Computed values

HISS run on N on O's site in amorphous In-Ga-Zn oxide (In:Ga:Zn = 1:1:2), at an O site originally bonded to Zn at 1.97 Å, Zn at 2.07 Å, In at 2.13 Å, In at 2.29 Å (remark: a learned potential made the glass; not checked against measurements, and a related check on crystals missed; a single hole may be bound too weakly; one site in one model) finished: transition level below conduction band (+1/0) = 1.46 eV, transition level below conduction band (0/-1) = 1.31 eV, transition level above valence band (+1/0) = 1.88 eV, transition level above valence band (0/-1) = 2.03 eV
DD-PBE0 run on N-for-O substitution in amorphous Ga-Zn oxide with 5 Ga to every 1 Zn, at an O site originally bonded to Ga at 1.81 Å, Ga at 1.87 Å, Ga at 1.96 Å (remark: a learned potential made the glass; not checked against measurements, and a related check on crystals missed; one site in one model) finished: transition level below conduction band (+1/-1) = 2.21 eV, transition level above valence band (+1/-1) = 2.44 eV
HSE06 (relaxed in HSE06) run on low-density amorphous InGaZnO4 (mass density 5.24 g/cm³) containing an H_i defect, 168-atom sample no. 1 (remark: a learned potential made the glass; not checked against measurements; the RPA puts such levels lower in energy) finished: transition level below conduction band (+1/-1, between each charge's most stable site, counting only the hydride at -1) = -0.34 eV, transition level below conduction band (+1/-1, between each charge's most stable site) = 0.12 eV
DD-PBE0 run on F-for-O substitution in amorphous In-Ga oxide with 1 In to every 1 Ga, at an O site originally bonded to In at 2.05 Å, In at 2.06 Å, In at 2.09 Å (remark: a learned potential made the glass; not checked against measurements; one site in one model; the ion has left its site, so it's more like an interstitial near a neutral vacancy) finished: transition level below conduction band (+1/-1) = -0.19 eV
hybrid DFT (HSE06) run on N-for-O substitution in amorphous In-Ga oxide with 1 In to every 5 Ga, at an O site originally bonded to Ga at 1.84 Å, Ga at 1.90 Å, Ga at 1.98 Å (remark: a learned potential made the glass; not checked against measurements, and a related check on crystals missed; a single hole may be bound too weakly; one site in one model) finished: transition level below conduction band (+1/0) = 0.86 eV, transition level above valence band (+1/0) = 2.33 eV
hybrid DFT (HSE06) run on oxygen interstitial defect in amorphous In-Ga-Zn oxide of metal composition In:Ga:Zn = 3:1:1, at a site where it rests at charge 0 as a peroxide ion, with O bonded to In at 2.11 Å, In at 2.11 Å, and O bonded to Zn at 2.06 Å, In at 2.15 Å (remark: a learned potential made the glass; not checked against measurements, and a related check on crystals missed; the RPA puts such levels lower in energy; one site in one model) finished: transition level below conduction band (0/-2) = 0.80 eV
HISS run on Cl-for-O substitution in amorphous Ga-Zn oxide with 1 Ga to every 2 Zn, at an O site originally bonded to Ga at 1.83 Å, Ga at 1.85 Å, Zn at 1.99 Å (remark: a learned potential made the glass; not checked against measurements; one site in one model; includes a lasting rearrangement of the glass) finished: transition level below conduction band (+1/-1) = -0.52 eV
hybrid DFT (HSE06) run on an O vacancy in amorphous In-Ga-Zn oxide (In:Ga:Zn = 1:3:6), mean over sites (remark: a learned potential made the glass; not checked against measurements; the RPA puts such levels lower in energy; some of its traps are shallow in r2SCAN, and may ionise in a larger cell) finished: transition level below conduction band (+2/0) = 0.10 eV, transition level below conduction band (+2/0, after any downhill hop at each charge) = 0.03 eV, transition level below conduction band (+2/0, with both charges kept at one site) = 0.25 eV
HISS run on Cl on O's site in amorphous In-Zn oxide (In:Zn = 5:1), at an O site originally bonded to Zn at 1.93 Å, In at 2.10 Å, In at 2.14 Å (remark: a learned potential made the glass; not checked against measurements; one site in one model; includes a lasting rearrangement of the glass) finished: transition level below conduction band (+1/-1) = -1.16 eV
DD-PBE0 run on nitrogen incorporated in place of oxygen in an amorphous oxide of In, Ga and Zn in the atomic ratio 3:2:1, at an O site originally bonded to Ga at 1.86 Å, Ga at 1.95 Å, In at 2.15 Å (remark: a learned potential made the glass; not checked against measurements, and a related check on crystals missed; a single hole may be bound too weakly; one site in one model) finished: transition level below conduction band (+1/0) = 1.12 eV, transition level below conduction band (0/-1) = 0.87 eV, transition level above valence band (+1/0) = 2.28 eV, transition level above valence band (0/-1) = 2.52 eV
HISS run on N-for-O substitution in amorphous In-Ga oxide with 1 In to every 2 Ga, at an O site originally bonded to Ga at 1.88 Å, Ga at 1.91 Å, Ga at 1.95 Å (remark: a learned potential made the glass; not checked against measurements, and a related check on crystals missed; a single hole may be bound too weakly; one site in one model) finished: transition level below conduction band (+1/0) = 1.83 eV, transition level below conduction band (0/-1) = 1.36 eV, transition level above valence band (+1/0) = 2.12 eV, transition level above valence band (0/-1) = 2.59 eV
DD-PBE0 run on oxygen interstitial defect in amorphous In-Ga-Zn oxide of metal composition In:Ga:Zn = 1:2:1, at a site where it rests at charge 0 as a peroxide ion, with O bonded to Ga at 1.91 Å, Ga at 2.11 Å, and O bonded to Ga at 1.95 Å, Zn at 2.03 Å (remark: a learned potential made the glass; not checked against measurements, and a related check on crystals missed; a single hole may be bound too weakly; one site in one model; includes a lasting rearrangement of the glass) finished: transition level below conduction band (0/-1) = 0.78 eV, transition level below conduction band (-1/-2) = 1.93 eV, transition level above valence band (0/-1) = 2.96 eV, transition level above valence band (-1/-2) = 1.82 eV
HISS run on Cl-for-O substitution in amorphous In-Zn oxide with 2 In to every 1 Zn, mean over sites (remark: a learned potential made the glass; not checked against measurements; some sites trap no further electrons; some of its traps are shallow in r2SCAN, and may ionise in a larger cell) finished: transition level below conduction band (+1/-1) = -0.81 eV
HISS run on O at an interstitial site in amorphous In-Zn oxide (In:Zn = 1:1 at. ratio), at a site where it rests at charge 0 as a peroxide ion, with O bonded to Zn at 1.98 Å, Zn at 2.10 Å, In at 2.62 Å, and O bonded to Zn at 2.03 Å, In at 2.11 Å (remark: a learned potential made the glass; not checked against measurements, and a related check on crystals missed; a single hole may be bound too weakly; one site in one model) finished: transition level below conduction band (0/-1) = 0.12 eV, transition level below conduction band (-1/-2) = 1.74 eV, transition level above valence band (0/-1) = 2.63 eV, transition level above valence band (-1/-2) = 1.01 eV
HSE06 (relaxed in HSE06) run on oxygen interstitial defect in amorphous In-Ga-Zn oxide of metal composition In:Ga:Zn = 1:3:2, at a site where it rests at charge 0 as a peroxide ion, with O bonded to Ga at 1.96 Å, Zn at 2.13 Å, and O bonded to Ga at 1.94 Å, Ga at 2.19 Å (remark: a learned potential made the glass; not checked against measurements, and a related check on crystals missed; one site in one model) finished: transition level below conduction band (0/-1) = 0.63 eV, transition level below conduction band (-1/-2) = 1.52 eV, transition level above valence band (0/-2) = 1.72 eV, transition level above valence band (0/-1) = 2.16 eV, transition level above valence band (-1/-2) = 1.27 eV
HISS run on N on O's site in amorphous In-Ga-Zn oxide (In:Ga:Zn = 10:1:1), at an O site originally bonded to In at 2.15 Å, In at 2.15 Å, In at 2.21 Å, In at 2.21 Å (remark: a learned potential made the glass; not checked against measurements, and a related check on crystals missed; a single hole may be bound too weakly; one site in one model) finished: transition level below conduction band (+1/0) = 1.50 eV, transition level below conduction band (0/-1) = 1.44 eV, transition level above valence band (+1/0) = 1.49 eV, transition level above valence band (0/-1) = 1.54 eV
HSE06 (relaxed in HSE06) run on nitrogen incorporated in place of oxygen in an amorphous oxide of In, Ga and Zn in the atomic ratio 1:1:4, at an O site originally bonded to Ga at 1.84 Å, Zn at 1.99 Å, In at 2.18 Å, Zn at 2.25 Å (remark: a learned potential made the glass; not checked against measurements, and a related check on crystals missed; the RPA puts such levels lower in energy; one site in one model) finished: transition level below conduction band (+1/-1) = 1.16 eV
HISS run on self-trapped holes (a peroxide at charge +2) in amorphous Ga-Zn oxide (Ga:Zn = 1:1), on atoms within a few Å of an O site at the top of the valence band, originally bonded to Zn at 1.91 Å, Zn at 1.99 Å, Zn at 2.02 Å, Zn at 2.05 Å (remark: a learned potential made the glass; not checked against measurements, and a related check on crystals missed; one site in one model) finished: transition level below conduction band (+2/0) = 2.90 eV, transition level above valence band (+2/0) = 1.08 eV
HISS run on oxygen interstitial defect in amorphous In-Ga-Zn oxide of metal composition In:Ga:Zn = 3:1:2, at a site where it rests at charge 0 as a peroxide ion, with O bonded to In at 2.15 Å, In at 2.17 Å, and O bonded to Zn at 2.00 Å, In at 2.26 Å (remark: a learned potential made the glass; not checked against measurements, and a related check on crystals missed; a single hole may be bound too weakly; one site in one model) finished: transition level below conduction band (0/-1) = 0.99 eV, transition level below conduction band (-1/-2) = 1.79 eV, transition level above valence band (0/-1) = 2.13 eV, transition level above valence band (-1/-2) = 1.32 eV
DD-PBE0 run on substitutional nitrogen impurity (N_O) in amorphous In2O3, at an O site originally bonded to In at 2.15 Å, In at 2.17 Å, In at 2.20 Å, In at 2.33 Å (remark: a learned potential made the glass; not checked against measurements, and a related check on crystals missed; a single hole may be bound too weakly; one site in one model) finished: transition level below conduction band (+1/0) = 0.89 eV, transition level below conduction band (0/-1) = 0.77 eV, transition level above valence band (+1/0) = 1.65 eV, transition level above valence band (0/-1) = 1.77 eV
dielectric-dependent range-separated hybrid r2SCAN run on Y adatom defect in free-standing monolayer h-BN (remark: the conduction band edge is a weakly bound state; such values missed their lab check) finished: transition level below conduction band (+2/+1) = 7.16 eV, transition level below conduction band (+1/0) = 3.73 eV
DD-PBE0 run on F on O's site in amorphous In-Ga-Zn oxide (In:Ga:Zn = 5:1:6), at an O site originally bonded to Ga at 1.84 Å, In at 2.06 Å, In at 2.16 Å (remark: a learned potential made the glass; not checked against measurements; one site in one model; includes a lasting rearrangement of the glass) finished: transition level below conduction band (+1/-1) = -0.51 eV
DFT (r2SCAN) run on nitrogen incorporated in place of oxygen in an amorphous oxide of In, Ga and Zn in the atomic ratio 2:1:3, at an O site originally bonded to Zn at 1.98 Å, Zn at 2.08 Å, In at 2.17 Å, In at 2.22 Å (remark: a learned potential made the glass; not checked against measurements, and a related check on crystals missed; the RPA puts such levels lower in energy; one site in one model) finished: transition level below conduction band (+1/-1) = 0.60 eV
DFT (r2SCAN) run on H at an interstitial site in amorphous In-Ga oxide (In:Ga = 2:1 at. ratio), 180-atom sample no. 2 (remark: a learned potential made the glass; not checked against measurements; the RPA puts such levels lower in energy; the trap may ionise in a larger cell) finished: transition level below conduction band (+1/-1, between each charge's most stable site) = -1.09 eV